Computed values

Compound	Symmetry	System	Functional	Theoretical largest energy gap near the Fermi level [eV]	Theoretical HOMO-LUMO gap [eV]	Total spin magnetic moment of the cell [μB]	Largest local magnetic moment (spin contribution) [μB]
monoclinic VHf$_{3}$O$_{8}$	C2/m	sulfur substituting for oxygen (S$_{\mathrm{O}}$) (site 3 of 3), 1 in 32	hybrid DFT (HSE06)	2.765	2.765	4	0.872